- Nb2C (space group P-3m1), Na substituting for Nb, 1 in 18: DFT-r2SCAN density of states within about 0.4 eV of the Fermi energy 0.454 states/eV per atom
- Y<sub>3</sub>CuAl<sub>3</sub>Ge<sub>2</sub> (space group P31m), neutral Vac<sub>Y</sub> defect, supercell size: 27 atoms: r2SCAN+rVV10+SOC density of states within about 0.4 eV of the Fermi energy 0.391 states/eV per atom